Computed values

monoclinic Bi$_3$FeMo$_2$O$_{12}$ was studied in B3LYP (remark: in its own antiferromagnetic order), where its net magnetic moment μ equals 0.0 μ_B/atom.